Calculated properties

## cubic PuIn₃ (space group Pm-3m, no. 221)
HSE results
remark: not the ground state; doubtful
net spin moment: 1.39 Bohr magnetons per atom

## rhombohedral BiNi₂GaO₆ (space group R3, no. 146), -3.6% biaxial strain in the (11-20) plane
HSE results
largest local magnetic moment (spin contribution): 1.678 Bohr magnetons
strain energy Es: 23.85 meV atom⁻¹
⟨σ∥⟩ (tension positive): -10.54 GPa

## cubic Sc₃BiN (space group Pm-3m, no. 221), on the lattice of Sc3InN
LDA+SOC results
density of electronic states g(E) within roughly 0.2 eV on either side of the Fermi level: 0.825 states/eV per atom

## cubic PdTe (space group Fm-3m, no. 225), +1.5% biaxial strain in the (001) plane
optB88-vdW results
remark: without LO-TO splitting
maximum zone-center phonon frequency (no LO-TO splitting): 142 cm⁻¹

## triclinic C₁₂H₁₂N₂Se₂ (space group P-1, no. 2), at 3 GPa
rVV10 results
mean atomic volume: 9.2 Å^3/atom

## trigonal Zn₈Se₃Te₅ (space group P3m1, no. 156)
SevenNet-0 (machine-learned potential) results
mean atomic volume: 27.3 Å^3/atom

## TaWNi12Ga2 (space group I4/mmm)
GGA-PBEsol results
mean atomic volume: 11.3 Å^3/atom

## rhombohedral Pr₂CoCrO₆ (space group R-3, no. 148)
SevenNet-l3i5 (machine-learned potential) results
remark: without LO-TO splitting
maximum zone-center phonon frequency (no LO-TO splitting): 602 cm⁻¹